Within DFT (PBEsol), CrB-type ZrSi (ε_biax = +1% in the (010) plane) is found to have a near-Fermi-level density of states (DOS, window half-width ≈ 0.2 eV) of 0.286 states/eV per atom, a strain energy of 3.645 meV atom⁻¹ and a ⟨σ_∥⟩ (tension positive) of 3.308 GPa.
tetragonal Au2HgGeTe4 (space group I-42m) (+1% uniaxial deformation along [100], cell otherwise fixed) was studied in AM05, where its near-Fermi-level density of states (DOS, window half-width ≈ 0.2 eV) equals 0.154 states/eV per atom.
Within DFT (r2SCAN), SrAg2GaGe (space group Imm2) is found to have a near-Fermi-level density of states (DOS, window half-width ≈ 0.2 eV) of 0.355 states/eV per atom, an orientationally averaged unscreened plasma frequency of 4.659 eV and a bulk resistivity × MFP, directional mean of 17.74 10⁻¹⁶ Ω m².
tetragonal Pd2CuIn (space group P4/mmm) was studied in vdW-DF-cx, where its near-Fermi-level density of states (DOS, window half-width ≈ 0.2 eV) equals 0.220 states/eV per atom and its mean Fermi velocity ⟨v_F⟩ equals 6.338 10⁵ m/s.
hexagonal Ir2B (space group P63/mmc) was studied in optPBE-vdW, where its near-Fermi-level density of states (DOS, window half-width ≈ 0.2 eV) equals 0.697 states/eV per atom.
Rh3In4 (space group R-3m) was studied in hybrid DFT (HSE06), where its near-Fermi-level density of states (DOS, window half-width ≈ 0.2 eV) equals 0.385 states/eV per atom.
Within r2SCAN+rVV10, HfFe4Pd (space group F-43m) is found to have a near-Fermi-level density of states (DOS, window half-width ≈ 0.2 eV) of 0.735 states/eV per atom, a spin polarisation of the electronic states near the Fermi level of -67.48 % and a largest local magnetic moment (spin contribution) of 2.620 Bohr magnetons.
Within DFT (PBEsol), orthorhombic CuAsS (space group Pmn21) is found to have a near-Fermi-level density of states (DOS, window half-width ≈ 0.2 eV) of 0.366 states/eV per atom, a polycrystalline shear modulus in the Voigt-Reuss-Hill approximation of 26.85 GPa, an isotropic Young's modulus in the Voigt–Reuss–Hill (VRH) scheme of 73.64 GPa, an orientationally averaged unscreened plasma frequency of 3.961 eV, a bulk resistivity × MFP, directional mean of 18.05 10⁻¹⁶ Ω m² and a ν_VRH of 0.371.
hexagonal RuSi2Al6 (space group P-62m) was studied in rev-vdW-DF2, where its near-Fermi-level density of states (DOS, window half-width ≈ 0.2 eV) equals 0.307 states/eV per atom.
cubic TiMo3 (space group Fm-3m) was studied in r2SCAN+SOC, where its near-Fermi-level density of states (DOS, window half-width ≈ 0.2 eV) equals 0.777 states/eV per atom and its mean Fermi velocity ⟨v_F⟩ equals 5.679 10⁵ m/s.
Zr3Cu2 (space group I4/mmm) (at 4 GPa) was studied in SOGGA11, where its near-Fermi-level density of states (DOS, window half-width ≈ 0.2 eV) equals 0.811 states/eV per atom.
Within hybrid DFT (HSE06), monoclinic AgIn (space group P21/m) is found to have a near-Fermi-level density of states (DOS, window half-width ≈ 0.2 eV) of 0.263 states/eV per atom and a mean Fermi velocity ⟨v_F⟩ of 11.64 10⁵ m/s.